Calculated properties

HSE06, without spin-orbit coupling gives MgAl6O10 (space group Cm) (wavelength: 250, thickness: 2000, diameter: 80, bias: 5, gap: HSE06, bands: semilocal) a computed band gap energy Eg of the photodiode material of 5.53 eV.
HSE06, with r2SCAN's spin-orbit correction predicts that Zr₃SiO₈ (space group I-42m) has a computed band gap energy Eg of the photodiode material of 5.65 eV.
HSE06, with r2SCAN's spin-orbit correction predicts that SrCuScTe₃ (space group Cmcm) has a computed band gap energy Eg of the photodiode material of 0.76 eV.
HSE06, with r2SCAN's spin-orbit correction predicts that Y2ScN3 (space group P-3m1) has a computed band gap energy Eg of the photodiode material of 0.97 eV.